Calculated properties

According to DD-r2SCAN, Pd_Si in β-Si3N4 (net spin 3 μB at charge -1 and 2 μB at charge -2) (remark: the spin is unsure) has a charge-state transition level (2−/−) referenced to the VBM of 3.16 eV and a charge-state transition level (2−/−) under the CBM of 3.79 eV. According to r²SCAN, Fe_Zr in m-ZrO2 (in its lowest form at each charge) (remark: not checked against measurements) has a charge-state transition level (2−/−) referenced to the VBM of 3.05 eV, a pressure derivative of the (-1/-2) level position above the valence-band maximum of 29 meV/GPa and a pressure coefficient of the energy separation from the (-1/-2) level up to the CBM of -29 meV/GPa. At the DD-r2SCAN level, the P_Si–O_C pair in 4H-SiC (in its lowest form at each charge) (remark: the pair may not be bound; not checked against measurements) shows a charge-state transition level (2+/3+) referenced to the VBM of 0.27 eV, a pressure derivative of the (+3/+2) level position above the valence-band maximum of 7 meV/GPa and a pressure coefficient of the energy separation from the (+3/+2) level up to the CBM of -4 meV/GPa. At the DD-r2SCAN level, a vacancy of Hf in monoclinic HfO2 in P21/c (net spin 1 μB at charge -1 and 0 μB at charge -2, in a metastable form at charge -2) (remark: one charge is never the lowest (negative U)) shows a charge-state transition level (2−/−) referenced to the VBM of 2.88 eV and a charge-state transition level (2−/−) under the CBM of 3.70 eV.